Calculated properties

Within DFT (r2SCAN), KC4O2F2 (P2/c) is found to have an atomic volume of 14.2 Å3/atom.
Within DFT (r2SCAN), the 193Ir Mössbauer resonance in IrTi6Se2 (P-62m) is found to have an iridium isomer shift referenced to metallic iridium of 2.95 mm/s.
BaAl2Si2 (I4/mmm) was studied in DFT (r2SCAN), where its ρλ along the worst axis equals 41.4 ×10⁻¹⁶ Ω m².
Within hybrid DFT (HSE06), PtHgAsO6 (P-31c) is found to have a calculated energy gap for one spin direction of 2.98 eV.
Within r2SCAN+U, Ni2Mg5CuO8 (P4/mmm) is found to have a second-order elastic constant C11 of 312 GPa, a second-order elastic constant C12 of 112 GPa, a second-order elastic constant C13 of 130 GPa, a second-order elastic constant C33 of 260 GPa, a second-order elastic constant C44 of 125 GPa and a second-order elastic constant C66 of 129 GPa.
Within r2SCAN+rVV10, C14H14BrF3O2 (P-1) is found to have an atomic volume of 9.6 Å3/atom.
ZrSrN2 (I-42d) was studied in r2SCAN + SOC, where its r2SCAN gap with SOC equals 2.65 eV.
Within r2SCAN+rVV10, LaYTeS (R3m) is found to have a N_5d(EF) of La in states/(eV·La atom) of 0.28, a N_4f(EF) of La in states/(eV·La atom) of 0.048, a N_4d(EF) of Y in states/(eV·Y atom) of 0.15, a N_5s(EF) of Te in states/(eV·Te atom) of 0.002, a N_5p(EF) of Te in states/(eV·Te atom) of 0.020 and a N_3p(EF) of S in states/(eV·S atom) of 0.016.
AuPt8La3 (R3m) was studied in DFT (r2SCAN), where its reflectance at a wavelength of 450 nm equals 55 %, its reflectance at a wavelength of 550 nm equals 52 %, its reflectance at a wavelength of 633 nm equals 52 % and its reflectance at a wavelength of 650 nm equals 53 %.
GaPt2YSi (P4/nmm) was studied in DFT (r2SCAN), where its calculated bandgap equals 0.00 eV.
Within DFT (r2SCAN), SnB2S4 (P21/c) is found to have a conduction-band effective mass at 17° from [101] of 0.59 m₀, a conduction-band effective mass at 12° from [10−1] of 0.94 m₀ and an electron effective mass along b of 0.97 m₀.
PuRb2F7 (C2/c) was studied in r2SCAN+U, where its magnitude of the spin contribution to the plutonium magnetic moment in the presence of SOC equals 2.56 μB and its net μ_spin (SOC) equals 2.84 μB per formula unit.
Zn4TaTi5 (P4/mmm) was studied in DFT (r2SCAN), where its density of states at the Fermi level with spin-orbit coupling equals 0.55 per eV per atom and its cohesive energy with SOC equals 3.84 eV/atom.
C10H18MnN4O10 (C2/m) was studied in hybrid DFT (HSE06), where its maximum absolute local magnetic moment on Mn (atomic-sphere integration) equals 4.30 μB.
Within DFT (r2SCAN), Zn7Pd4La3 (C2/m) is found to have a second-order elastic constant C44 of 25.0 GPa, a second-order elastic constant C55 of 22.2 GPa, a second-order elastic constant C66 of 15.8 GPa, a second-order elastic constant C15 of -10.4 GPa, a second-order elastic constant C25 of 1.7 GPa and a second-order elastic constant C35 of 0.5 GPa.
Within r2SCAN+rVV10, C6H6N2O4S (P2_1) is found to have a ratio of bulk modulus to shear modulus of 2.12, a longitudinal elastic wave velocity (vl) of 3.80 km s⁻¹, a vt of 2.05 km s⁻¹, an average sound speed v_avg of 2.28 km s⁻¹, a θD of 315 K and a minimum lattice thermal conductivity κ_min of 0.94 W/mK.